DFT results

DFT-r2SCAN run on CaPdBN in P4/nmm finished: shear modulus = 65 GPa, Young's modulus = 167 GPa
DFT-r2SCAN run on cubic ScIn in Pm-3m finished: shear modulus = 23 GPa, Young's modulus = 63 GPa
DFT-PBE run on rhombohedral NaPF6 in R-3 finished: shear modulus = 7.8 GPa, Young's modulus = 18 GPa
DFT-r2SCAN run on hexagonal KSn2As2 in P63/mmc finished: shear modulus = 11 GPa, Young's modulus = 29 GPa